[r²SCAN] zinc-blende gallium arsenide, nearest-neighbor Be_Ga–O_As pair, charge 0, C3v symmetry, atom: the defect's O, with 3 Ga as neighbours: Einstein frequency along the stiffest axis (all other atoms fixed) = 390 cm⁻¹, middle principal Einstein frequency of the atom with the rest of the lattice held fixed = 389 cm⁻¹, ν̃_E (softest axis, all other atoms fixed) = 255 cm⁻¹